Compound; Symmetry; Case; Method; Remark; Result
monoclinic ordered Ga0.5Al0.5N; Cm; +2% biaxial strain in the (010) plane; CHGNet 0.3.0 (machine-learned potential); -; "energy difference ΔE with respect to the unstrained lattice 8.124 meV per atom; mean biaxial stress (tension positive) 5.743 GPa"
rhombohedral Al1 Fe1 La2 O6; R-3; -1.5% uniaxial strain along [0001]; SevenNet-0 (machine-learned potential); -; "energy difference ΔE with respect to the unstrained lattice 1.952 meV per atom; stress along the uniaxial loading direction (positive for tension) -3.539 GPa"
monoclinic Ge4 Ni3 Pd1; Pm; -0.8% biaxial strain in the (010) plane; PET-OMat-S (machine-learned potential); -; "energy difference ΔE with respect to the unstrained lattice 0.544 meV per atom; mean biaxial stress (tension positive) -0.744 GPa"
Ga4SbAs3; P-43m; -1.5% uniaxial strain along [110]; GFN1-xTB (tight binding); -; "energy difference ΔE with respect to the unstrained lattice 1.308 meV per atom; stress along the uniaxial loading direction (positive for tension) -1.136 GPa"
titanium dioxide-II; -; -0.75% biaxial strain in the (100) plane; Buckingham (force field); -; "energy difference ΔE with respect to the unstrained lattice 0.923 meV per atom; mean biaxial stress (tension positive) -1.998 GPa"
Co3Pd5Ni2; P3m1; +1.5% uniaxial strain along [11-20]; EAM (force field); -; "energy difference ΔE with respect to the unstrained lattice 1.339 meV per atom; stress along the uniaxial loading direction (positive for tension) 2.103 GPa"
monoclinic Al2 Ga1 In2 P5; Cm; -3% biaxial strain in the (001) plane; MACE-MPA-0 (machine-learned potential); -; "energy difference ΔE with respect to the unstrained lattice 16.77 meV per atom; mean biaxial stress (tension positive) -3.901 GPa"
orthorhombic Ge2 O8 Si1 W1; Immm; +2.4% biaxial strain in the (001) plane, other dimensions held; PET-MAD-S 1.6 (machine-learned potential); -; "energy difference ΔE with respect to the unstrained lattice 21.30 meV per atom; mean biaxial stress (tension positive) 13.91 GPa"
tetragonal ordered In0.75Ga0.25Te; I422; +1.5% biaxial strain in the (110) plane; PET-MAD-S 1.6 (machine-learned potential); -; "energy difference ΔE with respect to the unstrained lattice 2.251 meV per atom; mean biaxial stress (tension positive) 0.711 GPa"
2H-SnS2; P-3m1; -0.8% biaxial strain in the (0001) plane; MACE-MPA-0+D3(BJ) (machine-learned potential); -; "energy difference ΔE with respect to the unstrained lattice 1.629 meV per atom; mean biaxial stress (tension positive) -1.497 GPa"
rhombohedral Ge1 Mg2 O6 Ti1; R3; -2.4% biaxial strain in the (10-10) plane; MACE-MPA-0 (machine-learned potential); -; "energy difference ΔE with respect to the unstrained lattice 11.24 meV per atom; mean biaxial stress (tension positive) -7.470 GPa"
rhombohedral Bi1 Li2 Nb1 O6; R3; +3.6% biaxial strain in the (0001) plane; MACE-MPA-0 (machine-learned potential); -; "energy difference ΔE with respect to the unstrained lattice 21.03 meV per atom; mean biaxial stress (tension positive) 7.155 GPa"
PtNiTe2; P-3m1; +0.75% uniaxial strain along [1-100]; PET-OMat-S (machine-learned potential); -; "energy difference ΔE with respect to the unstrained lattice 0.290 meV per atom; stress along the uniaxial loading direction (positive for tension) 0.571 GPa"
rhombohedral Al1 Ga2 In1 O6; R3; -0.5% biaxial strain in the (0001) plane; WC; -; "energy difference ΔE with respect to the unstrained lattice 0.734 meV per atom; mean biaxial stress (tension positive) -2.303 GPa"
monoclinic titanium orthosilicate (TiSiO4); C2; +1.5% biaxial strain in the (001) plane; rigid-ion Morse (force field); -; "energy difference ΔE with respect to the unstrained lattice 5.422 meV per atom; mean biaxial stress (tension positive) 2.878 GPa"
rhombohedral Hf8 O13; R-3; -0.8% biaxial strain in the (10-10) plane; DFT-PBE; -; "energy difference ΔE with respect to the unstrained lattice 1.385 meV per atom; mean biaxial stress (tension positive) -1.796 GPa"
trigonal ordered InSe0.25S0.75; P-3m1; -1% biaxial strain in the (0001) plane; PET-OMAD-S+D3(BJ) (machine-learned potential); -; "energy difference ΔE with respect to the unstrained lattice 1.494 meV per atom; mean biaxial stress (tension positive) -0.955 GPa"
monoclinic Pb6 S3 Se1 Te2; P2/m; -1.5% biaxial strain in the (001) plane; PET-OMat-S (machine-learned potential); -; "energy difference ΔE with respect to the unstrained lattice 2.424 meV per atom; mean biaxial stress (tension positive) -0.839 GPa"
monoclinic Pb1 Se1 Sn1 Te1; P2_1/m; +1.2% biaxial strain in the (100) plane; DFT (LDA); doubtful; energy difference ΔE with respect to the unstrained lattice 2.461 meV per atom
C14 Laves phase TiFe2; P6_3/mmc; -4.5% biaxial strain in the (0001) plane; SevenNet-l3i5 (machine-learned potential); -; "energy difference ΔE with respect to the unstrained lattice 22.42 meV per atom; mean biaxial stress (tension positive) -10.98 GPa"
Ti4NbN5; I4/m; -3% biaxial strain in the (001) plane; DFT-PBE; -; "energy difference ΔE with respect to the unstrained lattice 42.03 meV per atom; mean biaxial stress (tension positive) -24.61 GPa"
rhombohedral Cd1 Hg1 S1 Te1; R3m; -1.5% biaxial strain in the (10-10) plane; PET-OMAD-S (machine-learned potential); -; "energy difference ΔE with respect to the unstrained lattice 2.870 meV per atom; mean biaxial stress (tension positive) -1.011 GPa"
monoclinic Cu2 In1 La1 O4; C2/m; -2% biaxial strain in the (001) plane; DFT-PBE; -; "energy difference ΔE with respect to the unstrained lattice 5.937 meV per atom; mean biaxial stress (tension positive) -2.875 GPa"
rhombohedral Al3 In1 Mg2 O8; R-3m; -4.5% biaxial strain in the (10-10) plane, other dimensions held; SevenNet-l3i5 (machine-learned potential); -; "energy difference ΔE with respect to the unstrained lattice 61.85 meV per atom; mean biaxial stress (tension positive) -22.92 GPa"